HSE03 predicts that ordered Zn$_{0.875}$Cd$_{0.125}$S$_{0.25}$Se$_{0.25}$Te$_{0.5}$ [Pm, #6] has a computed bandgap of 1.2 eV. DFT (LDA) predicts that ordered Sc$_{0.375}$Ga$_{0.25}$Al$_{0.375}$N [Pm, #6] (remark: doubtful) has a directionally averaged hole effective mass (harmonic mean) of 4.260 mₑ. DFT (PBE) gives the (100) face of polar orthorhombic hafnium oxide [Pca2$_1$, #29] (5.2 Å film) a valence band maximum below the vacuum level of 7.4 eV. PBE0@PBE predicts that TaNb$_2$BiO$_{10}$ [Amm2, #38] has a computed largest spacing between adjacent energy levels near the Fermi level of 3.487 eV and a computed E$_{LUMO}$ − E$_{HOMO}$ of 3.487 eV. DFT (PBEsol) predicts that the (010) face of ordered In$_{0.6}$Al$_{0.4}$P$_{0.8}$Sb$_{0.2}$ [Cm, #8] (8.2 Å film) has a computed direct band gap of 1.202 eV. DFT (PBE) predicts that Y$_3$Sb$_2$As [Immm, #71] has a DOS near E$_F$ (about ±0.4 eV) of 0.164 states/eV per atom, an isotropically averaged Drude plasma energy of 2.472 eV, a direction-averaged ρλ of 56.29 10⁻¹⁶ Ω m² and an enthalpy of mixing ΔH$_{mix}$ from the Fm-3m end members YSb and YAs of 24.25 meV atom⁻¹. DFT (PBEsol) predicts that the (11-20) face of LiYS$_2$ [R-3m, #166] (7.7 Å film) has an avg. NN distance r$_{NN}$ of 2.483 Å, a height difference between the highest and lowest nuclei in the film of 5.903 Å and a shortest interatomic contact of 2.409 Å. DFT (PBEsol) gives the (10-11) face of carbon [R-3, #148] (10.2 Å film, hydrogen-capped) an EA of 1.0 eV. DFT (LDA) gives a two-dimensional structure of ordered MoS$_{0.75}$Te$_{1.25}$ [Pm, #6] (1 layer) (remark: doubtful: it includes the strain energy of another functional's geometry) a heat of formation of -0.4 eV/atom. rev-vdW-DF2 gives ordered Sn$_{0.5}$Ge$_{0.5}$BiSbTe$_4$ [C2/m, #12] a computed bandgap of 0.2 eV. DFT (PBE) predicts that a two-dimensional structure of ordered InTe$_{0.5}$Se$_{0.5}$ has an a of 4.234 Å, an avg. NN distance r$_{NN}$ of 2.779 Å, a vertical height h between the lowest and highest atoms of 5.481 Å and an average distance between Te and its 3 nearest neighbours of 2.849 Å. DFT (LDA) gives the (110) surface of Fe2CoNi [P4/mmm] (4.1 Å film) a DOS near E$_F$ (about ±0.2 eV) of 0.876 states/eV per atom, an electron spin polarization in an energy window around E$_F$ of -64.16 % and a maximum site-projected spin moment of 2.898 Bohr magnetons.